Computed values

## monoclinic TaTeS in P21/m
r2SCAN+rVV10 results
density of states at the Fermi level with spin-orbit coupling: 0.49 per eV per atom